First-principles data

r2SCAN run on RuV2 (I4/mmm), iron on the ruthenium site (Fe_Ru), 1 in every 9 substituted finished: substitution energy = 1.22 eV
r2SCAN run on wurtzstannite ZnCu2GeS4, tin on the germanium site (SnGe), 1 in every 4 substituted finished: substitution energy = 0.03 eV
PET-MAD-S 1.6+D3(BJ) (machine-learned potential) run on TaPO5 (P4/nmm), germanium on the phosphorus site (GeP), 1 in every 8 substituted finished: substitution energy = 4.16 eV
SevenNet-0 (machine-learned potential) run on Pt5Sn2 (P4/mmm), Ni substituting for Pt (12-fold site), 1 in 20 finished: substitution energy = 0.13 eV